Simulation summary

Crystal, Symmetry, Functional, Result
triclinic YPSe3S, #2, r2SCAN+rVV10, elastic constant (C44) 6.7 GPa; elastic constant (C55) 12.9 GPa; elastic constant (C66) 7.6 GPa; elastic constant (C14) 1.6 GPa; elastic constant (C15) -6.6 GPa; elastic constant (C16) -12.0 GPa
monoclinic Ba2GaGeAs, #11, r2SCAN+rVV10, elastic constant (C44) 22.1 GPa; elastic constant (C55) 8.1 GPa; elastic constant (C66) 13.1 GPa; elastic constant (C15) -7.5 GPa; elastic constant (C25) -2.0 GPa; elastic constant (C35) 6.0 GPa
orthorhombic LaYNiIr, #38, DFT (r2SCAN), elastic constant (C44) 28.6 GPa; elastic constant (C55) 41.2 GPa; elastic constant (C66) 29.2 GPa
orthorhombic BaGeSi, #47, DFT (r2SCAN), elastic constant (C11) 109 GPa; elastic constant (C12) 23.6 GPa; elastic constant (C13) 28.9 GPa; elastic constant (C22) 81.8 GPa; elastic constant (C23) 17.8 GPa; elastic constant (C33) 39.2 GPa
monoclinic Ba3CaLa2Te6, #12, r2SCAN+rVV10, elastic constant (C11) 70.8 GPa; elastic constant (C12) 21.5 GPa; elastic constant (C13) 33.2 GPa; elastic constant (C22) 70.9 GPa; elastic constant (C23) 33.2 GPa; elastic constant (C33) 62.9 GPa
Bi3SbS6, P21/m, r2SCAN+rVV10, elastic constant (C44) 2.1 GPa; elastic constant (C55) 18.2 GPa; elastic constant (C66) 23.7 GPa; elastic constant (C15) 5.8 GPa; elastic constant (C25) 4.5 GPa; elastic constant (C35) -3.3 GPa
trigonal zinc antimonate, #162, DFT (r2SCAN), elastic constant (C11) 307 GPa; elastic constant (C12) 152 GPa; elastic constant (C13) 74.8 GPa; elastic constant (C33) 168 GPa; elastic constant (C44) 42.4 GPa; elastic constant (C15) -18.5 GPa
V13Rh3, Amm2, DFT (r2SCAN), elastic constant (C11) 352 GPa; elastic constant (C12) 155 GPa; elastic constant (C13) 152 GPa; elastic constant (C22) 330 GPa; elastic constant (C23) 178 GPa; elastic constant (C33) 330 GPa
Sc4GaSe2S, P2/m, DFT (r2SCAN), elastic constant (C11) 150 GPa; elastic constant (C12) 50.6 GPa; elastic constant (C13) 49.2 GPa; elastic constant (C22) 131 GPa; elastic constant (C23) 64.6 GPa; elastic constant (C33) 141 GPa
Ca4Cu3Ge, Pmm2, DFT (r2SCAN), elastic constant (C44) 25.3 GPa; elastic constant (C55) 19.4 GPa; elastic constant (C66) 22.1 GPa
tetragonal La2Ta2O5Se2, #139, DFT (r2SCAN), elastic constant (C11) 243 GPa; elastic constant (C12) 88.8 GPa; elastic constant (C13) 50.9 GPa; elastic constant (C33) 127 GPa; elastic constant (C44) 34.7 GPa; elastic constant (C66) 82.7 GPa
triclinic NiRe2O8·4H2O, #2, r2SCAN+U+rVV10, elastic constant (C45) -3.1 GPa; elastic constant (C46) -2.9 GPa; elastic constant (C56) -1.4 GPa